Simulation summary

When a Ga atom (bonded to 4 O; 3.26 Å from the defect) at an O vacancy holding one H (charge +1; as H on metal; the missing O was bonded to 1 In, 1 Ga and 2 Zn; nearest metals Ga at 1.9 Å, Zn at 2.4 Å, Zn at 2.5 Å, In at 2.8 Å and Ga at 3.3 Å) in a-InGaZnO4 model prepared by cooling at 270 K/ps is calculated with DFT-r2SCAN (remark: such values missed their lab check; a learned potential made the glass), the ⁷¹Ga C_Q is -9.6 MHz and the asymmetry ηQ of the quadrupole coupling tensor is 0.37.